| Formula | Symmetry | Case | Theory | Remark | Result |
|---|---|---|---|---|---|
| amorphous HfO2 surface with an OH density of 6.7 nm⁻² | - | dichlorobis(cyclopentadienyl)hafnium adsorbed on a full inhibitor layer of aniline (bound by aniline + OH* → C6H6N* + H2O; 4.2 per nm²), less one molecule per cell,, 1.19 nm² supercell, gas pressure 10 Pa | transition-state theory on optB88-vdW//r²SCAN+rVV10 | not checked against measurements; one patch of a glass that a learned potential made; with estimated vibrations | log₁₀ of the equilibrium fractional surface coverage of the undissociated molecule at 250 °C, reactions excluded -4.0 |
| gas-phase dissociation Zr(NEtMe)2 → Zr(NEtMe) + NEtMe | - | - | r²SCAN-D4//ωB97X-D3(BJ) | not checked against measurements; a ground state's spin is unsure | D_0 3.84 eV |
| MgO | Fm-3m, cubic | magnesium-site erbium (Er_Mg), +1 charge state, 1 × 10²⁰ defects per cm³, excluding phonon scattering by free carriers | PBEsol (partly with r²SCAN force constants) + T-matrix and Boltzmann transport | the same calculation in r2SCAN missed its lab check on dopants that give free carriers; the defect's scattering is probably a little low | phonon thermal conductivity at room temperature with defect-induced force-constant changes but no mass difference 46.2 W m-1 K-1 |
| H loss from adsorbed cyclopentadienyl to give cyclo[CCHCHCHCH]* and H* on Si-terminated CoSi2(111) | - | - | harmonic transition-state theory on optB88-vdW//rev-vdW-DF2 | the same calculation in rev-vdW-DF2 missed its lab check on barriers | log₁₀ of the forward rate constant k_f (s⁻¹) at 200 °C 6.3; log₁₀ of the forward rate constant k_f (s⁻¹) at 300 °C 7.7; log₁₀ of the forward rate constant k_f (s⁻¹) at 400 °C 8.6; lg(k_rev/s⁻¹) at 300 °C, site-normalised, unit coverages 5.3 |
| the reaction AlH3(N(CH3)3)* → AlH2(N(CH3)3)* + H* on Mo(110) | - | - | rev-vdW-DF2 | this method puts whole depositions too far uphill | reaction energy with each species adsorbed separately -0.13 eV |
| O atom loss from gaseous H2NO to form NH2 | - | - | r²SCAN-D4//ωB97X-D3(BJ) | not checked against measurements | D_0 3.92 eV |
| an O vacancy holding one H in amorphous In-Ga-Zn oxide (In:Ga:Zn = 1:3:2) | - | charge 0, with H bonded to Zn at 1.65 Å, Zn at 1.82 Å, In at 2.43 Å, and 2.50 Å from the nearest O | r2SCAN | a learned potential made the glass | net Bader charge of H -0.46 e |
| amorphous InGaZnO4 | - | O atom (bonded to 2 In, 1 Ga and 1 Zn; 3.63 Å from the defect) at an O vacancy (charge 0; the missing O was bonded to 3 In and 1 Ga; nearest metals Ga at 1.8 Å, In at 2.0 Å, In at 2.3 Å, In at 2.6 Å and Ga at 3.6 Å) | HSE06 on r²SCAN geometries | such values missed their lab check; a learned potential made the glass; it may ionize in a larger cell | ¹⁷O quadrupolar coupling constant C_Q 4.16 MHz |